First-principles data

- W5GeSi4 in P4/mmm: DFT-PBEsol ΔE_f 0.10 eV atom⁻¹